PtSeTe [P3m1], (11-20) surface, 9.8 Å film by r²SCAN → work function 4.79 eV
calcium fluoride (CaF2), thin (010)-oriented layer, about 8 Å thick, with Br for the outermost F by GGA-PBE → ionization potential 5.95 eV
Ti4PdPt3Ge4 [P-43m], neutral Pt vacancy, 24-atom cell by revTPSS → calculated widest gap near the Fermi level 0.449 eV, calculated gap between filled and empty levels 0.449 eV
(100)-oriented B3Sb2As surface [Imm2], 3.6 Å film by r²SCAN → ionization potential 5.22 eV
MoSTe [R3m], sheet, 5 layers by PBE+D3(BJ) (remark: doubtful) → work function 3.34 eV
(100)-oriented Ga2InPAs2 surface [Imm2], 4.0 Å film by HSE06@PBE → calculated smallest direct gap 2.153 eV
TiHfSi4 [F222] by GGA-PBE → density of states within about 0.4 eV of the Fermi level 0.336 states/eV per atom
AlB2-type zirconium diboride by r²SCAN → lattice constant a 3.168 Å, lattice constant c 3.551 Å [expt.: a = 3.167, c = 3.529 Å]
Ga2Sc2SiO8 [C2/m], neutral Li at an interstitial site (Li_i), 39-atom cell by optB86b-vdW (remark: doubtful) → net spin moment of the cell 0.165 μB, largest spin moment on one atom 0.031 μB
InPd [R-3m], Sn replacing In (SnIn), 1 in 16 by WC (remark: doubtful: it includes the strain energy of another functional's geometry) → substitution energy 0.11 eV
(101)-oriented Ni2SrGe2 surface [I4/mmm], 7.7 Å film by GGA-PBEsol → mean distance to the nearest neighbour 2.420 Å, distance between the film's outermost nuclei 6.550 Å, shortest distance between two atoms 2.259 Å
8H-SiC [P63mc], P substituting for C (site 2 of 4), 3.12% P by HSE → calculated widest gap near the Fermi level 1.699 eV, calculated gap between filled and empty levels 0.000 eV [expt.: undoped SiC (8H, P63mc): band gap = 2.86 eV (indirect, exciton gap)]